Calculated properties

TaTcIrAl (space group No. 215) was studied in DFT (LDA), where its density of states within about 0.4 eV of the Fermi level equals 0.263 states/eV per atom.
Within r²SCAN+rVV10, Ba3Sr2CaPd3Ag3 (space group C2) (+2% biaxial strain in the (100) plane) is found to have a density of states within about 0.4 eV of the Fermi level of 0.484 states/eV per atom, an energy relative to the unstrained cell of 4.733 meV/atom and a mean in-plane stress, positive in tension of 1.215 GPa.
silicon disulfide (SiS<sub>2</sub>) (space group No. 205) was studied in HSE06+D3(BJ) (remark: doubtful: it includes the strain energy of another functional's geometry), where its formation energy equals -0.4 eV per atom. Measurements on SiS2 (Ibam) find a formation enthalpy of -250.6 kJ/mol (298 K).
Within DFT (r2SCAN), lithium gallium nitride (Li<sub>3</sub>GaN<sub>2</sub>) (space group No. 206) (under biaxial strain of -3% in the (110) plane, other dimensions fixed) (remark: without LO-TO splitting) is found to have a highest zone-center phonon of 812 cm⁻¹.